First-principles data

a-Al2O3 (7.2 OH/nm²), reaction SiH3Cl → SiH3* + Cl* (with one of the surface's OH pulled off it and onto the Si in the product's settled form, so that the unit has no bond to the surface), cell footprint 1.11 nm² by r²SCAN+rVV10 (remark: one patch of a glass that a learned potential made; the slab has a lower form) -> dTS(Si–O) of the bond formed in the reaction 1.92 Å, dTS(Cl–Al) of the bond formed in the reaction 2.86 Å, dTS(Si–Cl) of the bond cleaved in the reaction 2.28 Å, lower bound on the imaginary frequency of the transition state 229 1/cm